{"formula": "Ba2ZnO3", "sg": "C2/c", "case": "interstitial Zn", "xc": "r²SCAN, against HSE06's band edges", "donor transition level below the conduction band minimum [eV]": 1.39, "deepest defect level measured from the nearest band edge [eV]": 1.39}